First-principles data

- CoSi (P213), P trapped at a vacancy of Si: RPBE on rescaled r2SCAN geometries (remark: not checked against measurements) log10 of the vacancies per host atom needed to trap half of the P (100 °C) -98.3, log10 of the vacancies per host atom needed to trap half of the P (400 °C) -54.5, log10 of the vacancies per host atom needed to trap half of the P (800 °C) -34.2